Computed values

(001)-oriented MnPd surface [P2₁/c] by r2SCAN meta-GGA → work function φ 4.13 eV
(10-1)-oriented Ti₂BC surface [C2/m] by r2SCAN meta-GGA → work function φ 3.77 eV
(101)-oriented MnFeSn surface [Pnma] by r2SCAN meta-GGA → work function φ 4.41 eV
(10-12)-oriented Sc₂Mn₃Fe surface [P6₃/mmc] by DFT (PBEsol) → work function φ 3.55 eV
(210)-oriented KWO₃ surface [Pm-3m] by r2SCAN meta-GGA → work function φ 2.79 eV
(011)-oriented MnFe₂ surface [Cmcm] by r2SCAN meta-GGA → work function φ 4.33 eV
MnFe2Sb3 [P63/mcm], (11-20) surface by r2SCAN meta-GGA → work function φ 4.37 eV
(10-11)-oriented H-phase Ti₂AlN surface by r2SCAN meta-GGA → work function φ 4.16 eV